DFT results

Q: What does HSE06 give for tetragonal Cs2MoOCl5 [I4mm, tetragonal]?
A: The net magnetic moment μ is 0.11 μB per atom.

Q: What does r²SCAN give for a neutral antimony-site vacancy (site 1 of 2) in monoclinic lanthanum yttrium antimonide La5YSb6 [C2/m, monoclinic] (36-atom supercell, referenced to the pure elements)?
A: The formation enthalpy is 3.48 eV.

Task: estimate the BEEF-vdW result for titanium replacing tantalum in tetragonal tantalum aluminum silicide Ta4AlSi [I422, tetragonal] (substitution level 1/16).
Answer: DOS within ~0.4 eV of E_F 0.615 states/eV per atom

Task: estimate the r²SCAN result for the (11-20) surface of PdNi3 [R-3m] (3.9 Å film).
Answer: DOS within ~0.2 eV of E_F 1.094 states/eV per atom, spin polarisation in the vicinity of the Fermi level -66.67 % and maximum site-projected spin moment 0.942 μ_B

Task: estimate the mBEEF result for a neutral S-on-Se antisite in MoVS3Se [Pmm2] (24-atom cell).
Answer: DOS within ~0.4 eV of E_F 0.477 states/eV per atom

Q: What does PBEsol give for the (11-20) surface of Ni2CuAl2 [P3m1] (5.9 Å film)?
A: The computed energy gap is 0.00 eV.

Task: estimate the r²SCAN result for chromium replacing calcium (10-fold site) in orthorhombic Ca3SiO [Imma, orthorhombic] (4.17% Cr doping).
Answer: net spin magnetic moment per cell 4.075 μ_B and maximum site-projected spin moment 3.450 μ_B

Q: What does PBEsol give for cubic ordered Hf0.75Zr0.25MnRhGe [P-43m, cubic]?
A: The transverse sound velocity v_t of the polycrystalline aggregate is 2.751 km s⁻¹ and the Debye temperature from elastic constants is 378.6 K.

Task: estimate the r²SCAN result for orthorhombic Li2MnBr2Cl2 [Pmm2, orthorhombic].
Answer: net magnetic moment μ 0.71 μB per atom

Q: What does PET-OMat-S+D3(BJ) (machine-learned potential) give for a (001) slab of orthorhombic calcium magnesium sulfide Ca2MgS3 [Immm, orthorhombic] (film thickness 11.6 Å)?
A: The surface energy is 1.14 J m-2.

Task: estimate the HSE06 result for monoclinic K2Cd2F2Br3Cl [Pm, monoclinic].
Answer: volumetric mass density 3.498 g cm⁻³, avg. NN distance r_NN 2.480 Å, cell parameter a 7.606 Å, b-axis lattice constant 4.115 Å, unit-cell parameter c 9.871 Å and β (conventional cell) 108.8 deg

Q: What does r2SCAN+SOC give for potassium replacing barium in rhombohedral barium platinum gallium germanide Ba2Pt6GaGe [R-3m, rhombohedral] (substitution level 1/6)?
A: The DOS within ~0.4 eV of E_F is 0.354 states/eV per atom.

Q: What does r²SCAN give for the (010) surface of Al3PAs2 [Imm2] (17.9 Å film)?
A: The electron affinity (EA) is 4.37 eV.

Task: estimate the GAM result for selenium replacing phosphorus (site 3 of 3) in orthorhombic La2Ni4GeP3 [Cmm2, orthorhombic] (substitution level 1/9).
Answer: DOS within ~0.4 eV of E_F 0.624 states/eV per atom

Q: What does r²SCAN give for a (010) slab of orthorhombic CoGa2 intermetallic [Fddd, orthorhombic] (film thickness 6.5 Å)?
A: The DOS within ~0.2 eV of E_F is 0.748 states/eV per atom.

Task: estimate the HISS result for a (100) slab of tetragonal niobium nickel silicide NbNiSi2 [P4/nmm, tetragonal] (film thickness 3.5 Å).
Answer: net magnetic moment μ 0.00 μB per atom